Computed values

SiH2 on an otherwise clean Mo(110) surface, undissociated, 0.89 molecules/nm² | RPBE (remark: the same calculation in r2SCAN+rVV10 missed its lab check; at best metastable, as a reacted form is lower in r2SCAN+rVV10) | energy of adsorption, negative when adsorption is favorable -3.92 eV
BF3 adsorbed on α-quartz SiO2(0001) with 9.7 × 10¹⁴ geminal silanols per cm², undissociated, 0.70 molecules/nm² | ωB97M-V//r2SCAN+rVV10 (remark: the same calculation in r2SCAN+rVV10 missed its lab check) | energy of adsorption, negative when adsorption is favorable -0.55 eV
Hf(NEtMe)4 adsorbed on Si(100)-(2×1), with one Cl on each dimer atom, undissociated, 0.42 molecules/nm² | r2SCAN+rVV10 (remark: not checked against measurements; the gap nearly closes, so it's sensitive to the cell and method) | energy of adsorption, negative when adsorption is favorable -0.67 eV
aniline adsorbed on bare cubic TaN(100), distorted, undissociated, 0.65 molecules/nm² | vdW-DF2 (remark: the same calculation in r2SCAN+rVV10 missed its lab check; the thin slab distorts; the surface is metastable, as it has a lower form) | energy of adsorption, negative when adsorption is favorable -1.04 eV
BH3 on an amorphous HfO2 film surface with [OH] = 6.7 nm⁻², undissociated, 0.84 molecules/nm² | rev-vdW-DF2//r2SCAN+rVV10 (remark: not checked against measurements; one small patch, and a learned potential made the glass; counts from the monomer, though the vapour can be largely dimers) | energy of adsorption, negative when adsorption is favorable -1.76 eV
CCl4 bound to hydroxylated α-Al2O3(0001), areal density of bridging OH 15.3/nm², undissociated, 0.73 molecules/nm² | rev-vdW-DF2//r2SCAN+rVV10 (remark: not checked against measurements) | energy of adsorption, negative when adsorption is favorable -0.37 eV
RuCp2 adsorbed on Ru(10-15) precovered with 1.8 (Cp) per nm², cell cross-section 1.69 nm^2 | optB88-vdW//rev-vdW-DF2 (remark: the same calculation in rev-vdW-DF2 missed its lab check on clean surfaces) | Ead (negative = bound) -2.03 eV
CH3OH adsorbed on Ir(111) precovered with 13.6 F per nm², 1.03 nm² cell | optB88-vdW//rev-vdW-DF2 (remark: the same calculation in rev-vdW-DF2 missed its lab check on clean surfaces) | Ead (negative = bound) -2.05 eV | ΔE_ads relative to the clean surface (positive = weaker adsorption) -1.32 eV
N2 on β-Si3N4(0001) with 6.0 F and 6.0 NH per nm², undissociated, 0.67 molecules/nm² | RPBE-D3//r2SCAN+rVV10 (remark: not checked against measurements) | energy of adsorption, negative when adsorption is favorable -0.16 eV